HISS predicts that CdBe2STe2 (space group C222) has an average electron effective mass of 0.28 m₀.